yttrium copper selenide Y3CuSe6 in P-1 by LDA -> mean atomic volume 23.3 Å3/atom